Calculated properties

[rev-vdW-DF2//r2SCAN+rVV10] amorphous SiO2 with 4.1 OH per nm², carrying the product of O-H* + Ru(EtCp)(dmpd) → O-Ru(EtCp)* + Hdmpd, reaction Ru(EtCp)* + H2 → RuH* + EtCpH, supercell area of 1.45 nm² (remark: not checked against measurements; one patch of a glass that a learned potential made; the precursor's own reaction is doubtful; the reference surface isn't in its lowest form; the reference surface relaxed to a lower form; the slab has a lower form): reaction energy (from the separated reactants to the adsorbed products) = -0.02 eV
[DD-PBE0 on HSE06 geometries] InGaZnO4 [P2/m], vacancy of In, Ga and Zn ordered in rows, charge -2, spin 1/2, on the In site with 6 O at a mean 2.19 Å, about Cs symmetry, nucleus: In with 6 O at 2.13 to 2.23 Å, 5.07 Å from the atom with the most spin, mean of 2 alike (remark: the sign means little, as η is near 1): quadrupole coupling eQVzz/h of ¹¹⁵In = 153 MHz